Simulation summary

Formula  Symmetry  Case  Functional  Electronic DOS in a window of about ±0.4 eV centered on the Fermi energy [states/eV per atom]
Al3 Ga3 N5 P1  #156  Zn replacing Al (site 2 of 3), substituted fraction x = 1/9  optB88-vdW  0.039
C2 Nb1 Zr1  #166  Sc replacing Zr, x_Sc = 25%  SCAN  0.283